DFT results

crystal & functional & remark & result & expt. \\
\hline
interface of Si with Si$_{1-x}$Ge$_x$ (x = 0.25) (substrate: Si$_{0.75}$Ge$_{0.25}$(001)) & HSE06 + SOC & - & electron barrier from the first layer into the second 0.202 eV; hole barrier from the first layer into the second -0.143 eV; computed first layer's gap 0.961 eV; computed second layer's gap 1.020 eV & the interface of Si with Si0.75Ge0.25: conduction band offset = 0 eV (in size, film, strained, on unstrained Si (y = 0), error 60 meV, in situ x-ray photoemission), valence band offset = 0.18 eV (Si0.75Ge0.25's edge is the higher, film, strained, on unstrained Si (y = 0), error 60 meV, in situ x-ray photoemission) \\
AlF$_3$(11−20)/Ni(001) interface & r2SCAN+rVV10 with HSE06 band edges & - & electron barrier 3.00 eV & - \\
interface of SrSnO$_3$ with Sr$_{0.5}$Ca$_{0.5}$Zr$_{0.75}$Sn$_{0.25}$O$_3$ (substrate: Sr$_{0.5}$Ca$_{0.5}$Zr$_{0.75}$Sn$_{0.25}$O$_3$(001)) & a dielectric-dependent hybrid + SOC & this method failed a lab check: barrier for electrons & electron barrier from the first layer into the second 2.184 eV & - \\
a-Dy$_{0.6}$Al$_{0.4}$O$_{1.5}$ gate dielectric on WS$_2$ monolayer & r2SCAN meta-GGA & a learned potential made the glass; this method failed its lab check & insulator density 6.412 g/cm³; insulator's optical permittivity 3.357 & - \\